First-principles data

When a neutral vacant Hf site (VHf) in HfNbCN (R3m) (28-atom supercell, elemental reference states) is calculated with PBE, the formation energy is 3.89 eV.

When neutral antisite Te on the Ag sublattice (TeAg) in silver aluminium telluride (R-3m) (simulation box of 28 atoms) is calculated with RPBE, the density of states within about 0.4 eV of the Fermi energy is 0.302 states/eV per atom.

We ran PBEsol on the (010) surface of Li3Ga2AlO6 (C2/m) (4.3 Å film) and found that its ionization energy is 5.38 eV.

When a sheet of manganese phosphorus trisulfide (C2/m) (2 monolayers) is calculated with r2SCAN+rVV10 (remark: not the ground state), the electron affinity (EA) is 4.90 eV.

When Ta2SnSe6 (C2/m) is calculated with PBE+D3(BJ), the unit-cell edge length a is 12.06 Å, the unit-cell parameter b is 3.326 Å, the c-axis length is 10.74 Å, the mass density is 7.731 g/cm^3, the average nearest-neighbour interatomic distance is 2.636 Å and the conventional unit cell angle β is 108.0 °.

We ran PBEsol on the (110) surface of Cs2SiF6 (Fm-3m) (6.3 Å film) and found that its surface energy per unit area is 0.15 J/m².

We ran r2SCAN+rVV10 on WMoSi4 (Cmmm) (remark: doubtful) and found that its density of states within about 0.2 eV of the Fermi energy is 0.070 states/eV per atom.

We ran LDA on the (11-20) GaAlPSb surface (R3m) (film thickness 8.3 Å) (remark: doubtful: it includes the strain energy of another functional's geometry) and found that its surface energy per unit area is 0.69 J/m².